| formula | symmetry | system | method | remark | result |
|---|---|---|---|---|---|
| FrGaP | Immm | - | r²SCAN+SOC | - | DOS near EF (about ±0.2 eV) 0.216 states/eV per atom |
| TaNbAsP | Cc | Pb_{As} (site 1 of 2), 1-in-8 replacement | r²SCAN+SOC | doubtful: it includes the strain energy of another functional's geometry | substitutional energy 3.36 eV |
| (11-20) MgPb3SnS5 surface | R3m | film thickness 6.1 Å | BLYP | doubtful: it includes the strain energy of another functional's geometry | γ_surf 0.38 J/m2 |
| Ga5AlN3As3 | P31m | (10-10) surface, 16.0 Å film | r²SCAN | - | γ_surf -0.26 J/m2 |
| Pd2Si | Fm-3m | (311) surface, 11.9 Å film | r²SCAN+SOC | - | DOS near EF (about ±0.2 eV) 0.387 states/eV per atom |
| Rb2PdSSe | Cm | - | LDA | doubtful: it includes the strain energy of another functional's geometry | ΔHf -1.03 eV/atom |
| Sb2OS2 | Cmc21 | (110) surface, 11.1 Å film | HSEsol | - | calculated minimum direct band gap 2.206 eV |
| (11-20) AcGaF6 surface | R-3m | film thickness 7.1 Å | GGA-PBEsol | - | calculated band-gap energy 6.13 eV |
| (110) Sc2HfPd3Ge3 surface | Amm2 | film thickness 3.7 Å | GGA-PBEsol | - | γ_surf 1.89 J/m2 |
| Zn2Si33C35 | R3 | distant dopant pair | optPBE-vdW | doubtful: the moment doesn't fit the electron count, so bands are partly filled on this k-mesh | total spin moment ms of the cell 2.801 μ_B; largest atomic spin magnetic moment 0.151 μ_B |
| InGaN2 | Amm2 | V_{Ga}⁰ (site 2 of 2), 32 atoms per supercell | HSE | - | mean outward NN displacement Δr around the defect 0.275 Å; largest displacement magnitude among host-lattice atoms 0.321 Å |
| (001) Fe2Pd8Au surface | C2/m | film thickness 11.8 Å | HSE12 | doubtful: it includes the strain energy of another functional's geometry | γ_surf 1.65 J/m2 |
| (100) MnCo4Ni4 surface | I4/mmm | film thickness 3.7 Å | r²SCAN | - | DOS near EF (about ±0.2 eV) 1.011 states/eV per atom; spin polarisation of the electronic states near the Fermi level -70.98 %; largest atomic spin magnetic moment 3.614 μ_B |
| Rh3Cu3Ni2 | Amm2 | - | GGA-PBEsol | - | V/N 12.1 Å³ per atom |
| Ag2Rh2Pt5 | Imm2 | - | mBEEF | - | V/N 14.9 Å³ per atom |
| CrGaSe3 | Cmc21 | - | vdW-DF2 | - | ΔHf -0.54 eV/atom |